S–Ar pair (neutral atoms, isolated), most stable electronic state found within the spin-unrestricted approach | scalar-relativistic LDA (remark: unlike r2SCAN's) | number of excess majority-spin electrons at a distance of 0.15 Å 0.00 | number of excess majority-spin electrons at a distance of 0.2 Å 0.00 | number of excess majority-spin electrons at a distance of 0.25 Å 0.00